First-principles data

HSE06 gives orthorhombic Hf₂N₂Se [#71] a formation energy of -1.75 eV per atom.

r²SCAN predicts that orthorhombic BaAl₂O₃(TeO₃) [#19] has a formation energy of -2.67 eV per atom.